Simulation summary

crystal	symmetry	method	remark	formation energy [eV atom⁻¹]
In2Ga3AlN6	P3m1, no. 156	revPBE	doubtful: it includes the strain energy of another functional's geometry	-0.17
Al3InSb3As	R3m	r2SCAN	doubtful: it includes the strain energy of another functional's geometry	-0.32
YInV2O8	I-4, no. 82	PBE	doubtful: it includes the strain energy of another functional's geometry	-2.43
Nb8C3N3	C222, no. 21	LDA	-	-0.98